Simulation summary

BaBiO$_{2}$Cl [Cmcm] | r²SCAN+D4 | volume: 21.8 Å³ per atom
SnO [Pmn2$_{1}$], -3% biaxial strain in the (010) plane, other dimensions held | r²SCAN+rVV10 | energy relative to the unstrained cell: 9.656 meV/atom | mean in-plane stress, positive in tension: -2.935 GPa